When K₂BaW₂O₈ (No. 166) is calculated with DFT (PBEsol), the shear modulus (VRH average) is 13.55 GPa, the aggregate Young's modulus Y (VRH) is 36.30 GPa, the elastic modulus C11 is 51.36 GPa, the elastic modulus C12 is 25.31 GPa, the elastic modulus C13 is 26.98 GPa and the elastic modulus C33 is 86.27 GPa. When Ti₄TaIr₃ (No. 139) is calculated with PET-OMat-S (machine-learned potential), the shear modulus (VRH average) is 73.38 GPa, the aggregate Young's modulus Y (VRH) is 196.0 GPa, the elastic modulus C11 is 304.5 GPa, the elastic modulus C12 is 139.3 GPa, the elastic modulus C13 is 148.2 GPa and the elastic modulus C33 is 310.1 GPa. We ran PET-OMAD-S (machine-learned potential) on LaPtP (No. 187) and found that its shear modulus (VRH average) is 54.46 GPa, its aggregate Young's modulus Y (VRH) is 142.6 GPa, its elastic modulus C11 is 229.5 GPa, its elastic modulus C12 is 113.1 GPa, its elastic modulus C13 is 80.58 GPa and its elastic modulus C33 is 151.8 GPa. We ran MACE-MPA-0 (machine-learned potential) on Ti2FeIr2PtAl2 (P-4m2) and found that its shear modulus (VRH average) is 85.06 GPa, its aggregate Young's modulus Y (VRH) is 225.8 GPa, its elastic modulus C11 is 334.7 GPa, its elastic modulus C12 is 150.2 GPa, its elastic modulus C13 is 187.1 GPa and its elastic modulus C33 is 249.3 GPa. When Pb₅SSe₂Te₂ (No. 160) is calculated with DFT (PBEsol), the shear modulus (VRH average) is 29.00 GPa, the aggregate Young's modulus Y (VRH) is 73.11 GPa, the elastic modulus C11 is 88.09 GPa, the elastic modulus C12 is 25.77 GPa and the elastic modulus C13 is 39.62 GPa. When α-alane (AlH₃) is calculated with DFT (PBEsol), the shear modulus (VRH average) is 47.77 GPa, the aggregate Young's modulus Y (VRH) is 101.3 GPa, the elastic modulus C11 is 88.28 GPa, the elastic modulus C12 is -8.88 GPa, the elastic modulus C13 is 19.77 GPa and the elastic modulus C33 is 124.2 GPa. When BeGa2SiN4 (I-42m) is calculated with PET-OMAD-S (machine-learned potential), the shear modulus (VRH average) is 123.6 GPa, the aggregate Young's modulus Y (VRH) is 307.5 GPa, the elastic modulus C11 is 300.8 GPa, the elastic modulus C12 is 140.1 GPa, the elastic modulus C13 is 149.9 GPa and the elastic modulus C33 is 319.4 GPa. When zirconium germanate (No. 119) is calculated with SevenNet-l3i5 (machine-learned potential), the shear modulus (VRH average) is 49.94 GPa, the aggregate Young's modulus Y (VRH) is 135.9 GPa, the elastic modulus C11 is 264.4 GPa, the elastic modulus C12 is 90.47 GPa, the elastic modulus C13 is 128.5 GPa and the elastic modulus C33 is 234.7 GPa. When HgZn₃Se₂Te₂ (No. 160) is calculated with DFT (PBEsol), the shear modulus (VRH average) is 20.42 GPa, the aggregate Young's modulus Y (VRH) is 54.17 GPa, the elastic modulus C11 is 80.87 GPa, the elastic modulus C12 is 36.18 GPa, the elastic modulus C13 is 34.27 GPa and the elastic modulus C33 is 97.45 GPa. We ran PET-MAD-S 1.6 (machine-learned potential) on Ag₂HfCl₆ (No. 148) and found that its shear modulus (VRH average) is 6.66 GPa, its aggregate Young's modulus Y (VRH) is 17.56 GPa, its elastic modulus C11 is 23.61 GPa, its elastic modulus C12 is 11.68 GPa, its elastic modulus C13 is 10.82 GPa and its elastic modulus C33 is 33.17 GPa. We ran PET-OMAD-S (machine-learned potential) on Sr₃Be₃SbAs₂H₃ (No. 146) and found that its shear modulus (VRH average) is 42.86 GPa, its aggregate Young's modulus Y (VRH) is 102.5 GPa, its frequency of the highest optical mode at Γ in the computed cell is 1422 cm⁻¹, its ΔH_mix relative to SrBeAsH (P3m1) and SrBeSbH (P3m1) is 7.132 meV/atom, its ν (Hill average) is 0.196 and its polycrystalline longitudinal sound velocity is 4.918 km/s. When Cd₅ZnSeS₃Te₂ (No. 8) is calculated with Stillinger-Weber (force field), the shear modulus (VRH average) is 31.52 GPa, the aggregate Young's modulus Y (VRH) is 79.93 GPa, the frequency of the highest optical mode at Γ in the computed cell is 404.1 cm⁻¹, the ΔH_mix relative to Cd₅ZnSe₄Te₂ (Cm) and Cd₅ZnS₄Te₂ (Cm) is -1.480 meV/atom, the ν (Hill average) is 0.268 and the polycrystalline longitudinal sound velocity is 4.304 km/s. We ran PET-OMat-S (machine-learned potential) on Na2Zn2PAs (P-6m2) and found that its shear modulus (VRH average) is 22.84 GPa, its aggregate Young's modulus Y (VRH) is 56.45 GPa, its elastic modulus C11 is 125.8 GPa, its elastic modulus C12 is 47.09 GPa, its elastic modulus C13 is 9.91 GPa and its elastic modulus C33 is 29.03 GPa. We ran PET-OMat-S (machine-learned potential) on KIrSe2 (R3m) and found that its shear modulus (VRH average) is 30.72 GPa, its aggregate Young's modulus Y (VRH) is 77.58 GPa, its elastic modulus C11 is 125.0 GPa, its elastic modulus C12 is 39.36 GPa, its elastic modulus C13 is 28.08 GPa and its elastic modulus C33 is 71.12 GPa. We ran PET-OMat-S (machine-learned potential) on Zr2VIn3 (R-3m) and found that its shear modulus (VRH average) is 51.41 GPa, its aggregate Young's modulus Y (VRH) is 128.0 GPa, its elastic modulus C11 is 136.2 GPa, its elastic modulus C12 is 40.66 GPa, its elastic modulus C13 is 62.20 GPa and its elastic modulus C33 is 158.0 GPa. We ran PET-OMAD-S (machine-learned potential) on Ag3NbSeTe3 (R3m) and found that its shear modulus (VRH average) is 11.01 GPa, its aggregate Young's modulus Y (VRH) is 28.47 GPa, its elastic modulus C11 is 34.46 GPa, its elastic modulus C12 is 13.72 GPa, its elastic modulus C13 is 18.30 GPa and its elastic modulus C33 is 38.83 GPa. We ran PET-OMAD-S (machine-learned potential) on LaSi₄Ge (No. 8) and found that its shear modulus (VRH average) is 50.96 GPa, its aggregate Young's modulus Y (VRH) is 127.8 GPa, its frequency of the highest optical mode at Γ in the computed cell is 388.1 cm⁻¹, its ΔH_mix relative to LaGe₅ (Immm) and LaSi₅ (Immm) is 8.418 meV/atom, its ν (Hill average) is 0.254 and its polycrystalline longitudinal sound velocity is 5.612 km/s. When ScInS₂ (No. 194) is calculated with PBEsol+D3(BJ)-ATM, the shear modulus (VRH average) is 37.82 GPa, the aggregate Young's modulus Y (VRH) is 93.34 GPa, the elastic modulus C11 is 102.7 GPa, the elastic modulus C12 is 30.88 GPa and the elastic modulus C13 is 33.13 GPa. When ScHfIr2 (I4/mmm) is calculated with PET-OMat-S (machine-learned potential), the shear modulus (VRH average) is 73.20 GPa, the aggregate Young's modulus Y (VRH) is 194.0 GPa, the elastic modulus C11 is 271.7 GPa, the elastic modulus C12 is 136.3 GPa, the elastic modulus C13 is 142.1 GPa and the elastic modulus C33 is 277.8 GPa. We ran PET-OMat-S+D3(BJ) (machine-learned potential) on Cd₃Zn₂Te₅ (No. 44) and found that its shear modulus (VRH average) is 15.76 GPa, its aggregate Young's modulus Y (VRH) is 42.05 GPa, its ν (Hill average) is 0.334, its polycrystalline longitudinal sound velocity is 3.316 km/s, its aggregate shear-wave velocity VS is 1.655 km/s and its Debye temperature (elastic) is 174.3 K. We ran PET-OMAD-S (machine-learned potential) on Hf₂WCu (No. 123) and found that its shear modulus (VRH average) is 42.64 GPa, its aggregate Young's modulus Y (VRH) is 115.9 GPa, its elastic modulus C11 is 180.7 GPa, its elastic modulus C12 is 139.6 GPa, its elastic modulus C13 is 107.9 GPa and its elastic modulus C33 is 170.0 GPa. We ran DFT-LDA on HfRuAl₂ (No. 216) and found that its shear modulus (VRH average) is 37.54 GPa, its aggregate Young's modulus Y (VRH) is 105.0 GPa, its elastic modulus C11 is 179.2 GPa, its elastic modulus C12 is 170.7 GPa, its elastic modulus C44 is 105.5 GPa and its ν (Hill average) is 0.399. When V₃P (No. 223) is calculated with HSE06 hybrid DFT, the shear modulus (VRH average) is 145.1 GPa, the aggregate Young's modulus Y (VRH) is 361.7 GPa, the elastic modulus C11 is 481.9 GPa, the elastic modulus C12 is 116.3 GPa, the elastic modulus C44 is 124.2 GPa and the ν (Hill average) is 0.247. When TaNbW₂ (No. 225) is calculated with PET-OMAD-S (machine-learned potential), the shear modulus (VRH average) is 59.96 GPa, the aggregate Young's modulus Y (VRH) is 165.2 GPa, the elastic modulus C11 is 305.8 GPa, the elastic modulus C12 is 183.9 GPa, the elastic modulus C44 is 59.30 GPa and the ν (Hill average) is 0.377.